Simulation summary

## wurtzite Al0.67Sc0.33N(0001) capacitor with short-circuited Pt(111) electrodes, 8 cation planes thick, ordered alloy with zigzag chains of the rarer cation, fcc Pt strained to fit the film, abrupt single-domain model, with 2/3 N added for each outermost cation at its top interface, polarized toward the top interface
PBEsol with a finer k-mesh on r²SCAN+rVV10 geometries results
remark: the same calculation in HSE06 missed its lab check
conduction-band offset from the electrode Fermi level (P away from the interface): 1.49 eV
n-type SBH (polarization into the interface): 1.87 eV
hole Schottky barrier height with polarization pointing away from the interface: 1.32 eV
Schottky barrier for holes ΦBp (P toward the contact): 0.94 eV

## shorted FeCAP made of (001)-oriented Pca21 Hf0.5Zr0.5O2 and Mo(110) electrodes, 8 cation planes thick, ordered alloy, bcc Mo strained to fit the film, abrupt single-domain model, polarization counted from cubic fluorite, with 1/2 O added for each outermost cation at its top interface, polarized toward the top interface
PBEsol on r²SCAN+rVV10 geometries results
remark: the same calculation in HSE06 missed its lab check
conduction-band offset from the electrode Fermi level (P away from the interface): 1.34 eV
n-type SBH (polarization into the interface): 1.27 eV
hole Schottky barrier height with polarization pointing away from the interface: 2.70 eV
Schottky barrier for holes ΦBp (P toward the contact): 2.77 eV

## a shorted capacitor of wurtzite GaN (0001) between Hf-ended HfN(111) electrodes, 8 cation planes thick, rock-salt HfN strained to fit the film, single domain
LDA on r²SCAN+rVV10 geometries results
remark: the same calculation in HSE06 missed its lab check; an interface reacted; a band edge is near the Fermi level in r2SCAN+rVV10, so carriers may spill into the film; in GaN, electron barriers came out too high and hole barriers too low
conduction-band offset from the electrode Fermi level (P away from the interface): 1.03 eV
n-type SBH (polarization into the interface): -0.09 eV
hole Schottky barrier height with polarization pointing away from the interface: 0.96 eV
Schottky barrier for holes ΦBp (P toward the contact): 2.09 eV

## shorted FeCAP made of (111)-oriented Pca21 Hf0.5Zr0.5O2 and Ru(0001) electrodes, 6 cation planes thick, ordered alloy, hcp Ru strained to fit the film, abrupt single-domain model, polarization counted from cubic fluorite, with Al in place of all the outermost cations and 1/2 O removed for each outermost cation at its top interface, polarized away from the top interface
PBEsol on r²SCAN+rVV10 geometries results
remark: the same calculation in HSE06 missed its lab check
conduction-band offset from the electrode Fermi level (P away from the interface): 1.67 eV
n-type SBH (polarization into the interface): 1.70 eV
hole Schottky barrier height with polarization pointing away from the interface: 2.32 eV
Schottky barrier for holes ΦBp (P toward the contact): 2.29 eV

## P4mm BaTiO3(001) slab between two SrO-terminated SrRuO3(001) electrodes held at the same potential, 17 cation planes thick, ending in TiO2, at -0.6% biaxial strain, cubic perovskite SrRuO3 strained to fit the film, abrupt single-domain model
PBEsol on r²SCAN+rVV10 geometries results
remark: the same calculation in HSE06 missed its lab check; sensitive to spin; a band edge may be pinned at the Fermi level
conduction-band offset from the electrode Fermi level (P away from the interface): 0.90 eV
n-type SBH (polarization into the interface): 0.10 eV
hole Schottky barrier height with polarization pointing away from the interface: 0.92 eV
Schottky barrier for holes ΦBp (P toward the contact): 1.71 eV

## P4mm PbTiO3(001) slab between two RuO2-terminated SrRuO3(001) electrodes held at the same potential, 25 cation planes thick, ending in PbO, cubic perovskite SrRuO3 strained to fit the film, abrupt single-domain model
PBEsol on r²SCAN+rVV10 geometries results
remark: the same calculation in HSE06 missed its lab check; carriers spilled into the film in r2SCAN+rVV10, so barriers and fields reflect a pinned band edge, not the interface
conduction-band offset from the electrode Fermi level (P away from the interface): 1.05 eV
n-type SBH (polarization into the interface): -0.15 eV
hole Schottky barrier height with polarization pointing away from the interface: 0.61 eV
Schottky barrier for holes ΦBp (P toward the contact): 1.80 eV

## a shorted capacitor of polar (Pca21) Hf0.5Zr0.5O2 (001) between W(110) electrodes, 8 cation planes thick, ordered alloy, bcc W strained to fit the film, abrupt single-domain model, polarization counted from cubic fluorite, with Nb in place of all the outermost cations and 1/2 O added for each outermost cation at its top interface, polarized toward the top interface
TASK on r²SCAN+rVV10 geometries results
remark: the same calculation in HSE06 missed its lab check
conduction-band offset from the electrode Fermi level (P away from the interface): 1.87 eV
n-type SBH (polarization into the interface): 1.86 eV
hole Schottky barrier height with polarization pointing away from the interface: 3.47 eV
Schottky barrier for holes ΦBp (P toward the contact): 3.48 eV

## a shorted capacitor of polar (Pca21) HfO2 (111) between N-ended VN(111) electrodes, 6 cation planes thick, rock-salt VN strained to fit the film, abrupt single-domain model, polarization counted from cubic fluorite
r²SCAN+rVV10 results
remark: the same calculation in HSE06 missed its lab check; the electrode is strained by up to 7.3%; an electrode reconstructed; sensitive to the k-mesh; sensitive to spin
conduction-band offset from the electrode Fermi level (P away from the interface): 1.63 eV
n-type SBH (polarization into the interface): 1.83 eV
hole Schottky barrier height with polarization pointing away from the interface: 3.34 eV
Schottky barrier for holes ΦBp (P toward the contact): 3.13 eV

## shorted capacitor of polar (Pca21) Hf0.5Zr0.5O2 (001) on Ti-ended TiN(111) and under W(110), 8 cation planes thick, ordered alloy, rock-salt TiN and bcc W strained to fit the film, abrupt single-domain model, polarization counted from cubic fluorite, polarized away from the top interface
r²SCAN+rVV10 results
remark: the same calculation in HSE06 missed its lab check; the film became distorted at an interface
conduction-band offset from the electrode Fermi level (P away from the interface): 1.34 eV
n-type SBH (polarization into the interface): 0.49 eV
hole Schottky barrier height with polarization pointing away from the interface: 3.23 eV
Schottky barrier for holes ΦBp (P toward the contact): 4.08 eV

## t-BaTiO3(001) (space group P4mm) between Ir-terminated IrAl(001) electrodes in short circuit, 17 cation planes thick, ending in BaO, CsCl-type IrAl strained to fit the film, abrupt single-domain model
r²SCAN+rVV10 results
remark: the same calculation in HSE06 missed its lab check; the electrode is strained by up to 6.2%; carriers spilled into the film in r2SCAN+rVV10, so barriers and fields reflect a pinned band edge, not the interface
conduction-band offset from the electrode Fermi level (P away from the interface): -0.33 eV
n-type SBH (polarization into the interface): 0.67 eV
hole Schottky barrier height with polarization pointing away from the interface: 2.57 eV
Schottky barrier for holes ΦBp (P toward the contact): 1.57 eV

## t-PbTiO3(001) (space group P4mm) between Ir-terminated IrAl(001) electrodes in short circuit, 16 cation planes thick, ending in TiO2 below and PbO above, CsCl-type IrAl strained to fit the film, abrupt single-domain model, polarized away from the top interface
TASK on r²SCAN+rVV10 geometries results
remark: the same calculation in HSE06 missed its lab check; the electrode is strained by up to 8.3%; carriers spilled into the film in r2SCAN+rVV10, so barriers and fields reflect a pinned band edge, not the interface
conduction-band offset from the electrode Fermi level (P away from the interface): 0.83 eV
n-type SBH (polarization into the interface): -0.23 eV
hole Schottky barrier height with polarization pointing away from the interface: 1.69 eV
Schottky barrier for holes ΦBp (P toward the contact): 2.75 eV

## a shorted capacitor of tetragonal (P4mm) PbTiO3 (001) between Pt(001) electrodes, 17 cation planes thick, ending in PbO, fcc Pt strained to fit the film, abrupt single-domain model, with La in place of all the outermost cations at its top interface, polarized toward the top interface
TASK on r²SCAN+rVV10 geometries results
remark: the same calculation in HSE06 missed its lab check; carriers spilled into the film in r2SCAN+rVV10, so barriers and fields reflect a pinned band edge, not the interface
conduction-band offset from the electrode Fermi level (P away from the interface): 1.34 eV
n-type SBH (polarization into the interface): -0.44 eV
hole Schottky barrier height with polarization pointing away from the interface: 1.13 eV
Schottky barrier for holes ΦBp (P toward the contact): 2.91 eV